Computed values

[BLYP] Cu2CrGeSe4 (I-42m), +3% (001) biaxial strain: net spin moment = 0.50 μB/atom